DFT results

formula, system, functional, remark, result
hydrogenated amorphous silicon carbide (SiC:H) with 42% H (modelled as Si40C44H60), "reaction Si-Si + H2 → Si-H + H-Si of one molecule with one Si-Si bond, at one 2.29 Å bond picked for a low transition state, with the attacked Si bonded to 2 C and 2 Si, and the leaving Si to 1 H, 2 C and 1 Si at angles of 94°, 107° and 116° to the bond", r²SCAN on r²SCAN+rVV10 geometries, not checked against measurements; the glass is a bond-switching model, energy of the unreacted molecule adjacent to the bond vs. the isolated molecule and guest-free glass 0.22 eV
isolated neutral Kr–Ir atom pair, "classical trajectories on the repulsive branch of the lowest potential curve found, at the stated c.m. energy", scalar-relativistic PBE0, not checked against measurements, transport cross section at 100 eV 4.95 Å²; transport cross section at 300 eV 3.25 Å²; transport cross section at 1000 eV 1.85 Å²; transport cross section at 3000 eV 1.02 Å²
bare TiN(100), "reaction BuCN → C5H8N* + H* (by C-H scission, on the surface's metal atoms; BuCN = pentanenitrile), 1.16 nm² cell", RPBE//r²SCAN+rVV10, r2SCAN+rVV10 missed its lab check on barriers, activation barrier from the adsorbed state 1.78 eV; transition-state energy relative to the separated reactants 1.83 eV
Al(acac)(CH3) adsorbed on Al-terminated θ-CuAl2(001) precovered with 10.9 O per nm², "1.46 nm² cell, acac: acetylacetonate", RPBE//rev-vdW-DF2, the same calculation in rev-vdW-DF2 missed its lab check on clean surfaces; the surface itself rearranges; the layer rearranges into a lower form than its reference; the layer has a lower arrangement that the search missed; may include a further rebuilding of the surface; it binds differently on the clean surface, coverage-induced change in adsorption energy from the clean surface (positive if weaker) -0.30 eV
amorphous-phase InGaZnO4, "Zn atom (bonded to 4 O; to 5 O without the defect; 2.30 Å from the defect) at an O vacancy holding one H (charge -1; as H on metal; the missing O was bonded to 1 In, 1 Ga and 2 Zn; nearest metals Ga at 2.0 Å, In at 2.1 Å, Zn at 2.3 Å, Zn at 2.4 Å and In at 3.6 Å)", r2SCAN, "such values missed their lab check; a learned potential made the glass; it may ionize in a larger cell; metals trap two of the electrons, and in HSE06 such forms are almost never as stable as charge +1; the sign means little, as η is near 1", electric quadrupole interaction constant C_Q(⁶⁷Zn) -28.6 MHz; asymmetry parameter η of the electric field gradient tensor 0.95
*CHCHCCHCH + *O → *CHCHCCHC + *OH on Ni(111), -, RPBE//rev-vdW-DF2, -, reaction barrier referenced to the separately adsorbed reactants 1.58 eV
Ru(tmm)(CO)3 adsorbed on Ru(0001) precovered with 5.0 O per nm², "1.59 nm² cell, tmm: trimethylenemethane", RPBE//rev-vdW-DF2, the same calculation in rev-vdW-DF2 missed its lab check on clean surfaces, binding energy to the surface (negative if bound) -0.05 eV
third intermediate in the aqueous cleavage of the Si-N bond of Si(NHSiH3)2(NH2)-NH2 (a cluster model of silicon nitride) by acid hydrolysis with H3O⁺, "3 further explicit waters, etchant at 1 mol/L, associative path; at this point: adduct", B3LYP-D4/C-PCM, -, "distance between the central Si and the leaving N 1.994 angstrom; Si-O bond length (entering group) 1.665 angstrom; ∠(new bond, bond to LG) 90 deg"
Si (elemental silicon), "complex of a substitutional zinc atom and oxygen in an interstitial position, charge -1, spin 1/2, about Cs symmetry, nucleus: Si with 4 Si at 2.35 to 2.36 Å, 7.27 Å from the atom with the most spin", r²SCAN on HSE06 geometries, the isotropic part lacks core polarization, isotropic HFCC of ²⁹Si -35.9 MHz; ²⁹Si anisotropic hyperfine parameter b (with A∥ = a + 2b) -3.65 MHz
non-crystalline In–Ga–Zn oxide with [In]:[Ga]:[Zn] = 2:1:2, "O atom (bonded to 3 In and 1 Zn; 3.23 Å from the defect) at an O vacancy (charge 0; the missing O was bonded to 1 In and 3 Zn; nearest metals Zn at 1.5 Å, Zn at 1.6 Å, In at 2.0 Å, Zn at 3.1 Å and Ga at 3.6 Å)", r2SCAN, such values missed their lab check; a learned potential made the glass, nuclear quadrupole coupling constant C_Q of ¹⁷O -1.71 MHz; asymmetry parameter η of the electric field gradient tensor 0.46
bare m-HfO2(001) surface, "ordered monolayer of the sulfonic acid C4H10O3S (R-SO3H → RSO3* + H*, R = butyl, H* on a surface anion), grafting density 3.79 molecules/nm², 1 per simulation cell", rev-vdW-DF2, this kind of calculation missed its lab check; such changes were mostly too negative, "work function shift ΔΦ on coating (vacuum-level step, excluding band bending) -1.40 eV"
a free-standing (010) film of 10 cation layers cut from β (C2/m) Ga2O3, "indexed on a 12.2 × 3.0 × 5.8 Å cell, with 7 H2O taken up on each face per 69 Å² cell", r²SCAN+rVV10, not checked against measurements, mean metal–ligand bond distance ⟨d⟩ in metal layer 1 numbered from the surface and averaged over the two faces 1.923 angstrom; mean metal–ligand bond distance ⟨d⟩ in metal layer 2 numbered from the surface and averaged over the two faces 1.927 angstrom; mean metal–ligand bond distance ⟨d⟩ in metal layer 3 numbered from the surface and averaged over the two faces 1.929 angstrom; mean metal–ligand bond distance ⟨d⟩ in metal layer 4 numbered from the surface and averaged over the two faces 1.930 angstrom; mean metal–ligand bond distance ⟨d⟩ in metal layer 5 numbered from the surface and averaged over the two faces 1.930 angstrom